Computed values

Crystal	Symmetry	Theory	Remark	Highest zone-center phonon [cm-1]
La₂TiS₅ (lanthanum titanium sulfide)	Pnma	r2SCAN meta-GGA	without LO-TO splitting	351